ωB97M-V/SMD//B3LYP-D4 with no outer waters predicts that the [Ru(NH3)3(OH)(H2O)2]2+ cation in aqueous media (spin-1/2 octahedral complex) has a lowest Wiberg bond order from Ru to ammonia of 0.40, a highest Wiberg bond order from Ru to ammonia of 0.47, a WBI(Ru–OH) of 0.77, a smallest WBI between Ru and a coordinated water molecule of 0.26 and a max. WBI(Ru–OH2) of 0.27.